Simulation summary

With r2SCAN+rVV10, we obtain for the band of the rock of CH2 bonded to C and N (mixed with the skeletal bend at CH2 bonded to two C; the 4th highest in wavenumber of 4 such; one mode per cell) at the reacting site after the step O-H* + SiMe3(NC4H8) → O-SiMe2(NC4H8)* + CH4 on α-cristobalite SiO2(101) with 4.9 single silanols per nm² (1.6 nm² cell) (remark: such values missed their lab check in r2SCAN+rVV10; the product may have lower forms) a harmonic frequency of 647 cm-1 and an ω_harm (D in place of H) of 536 cm-1.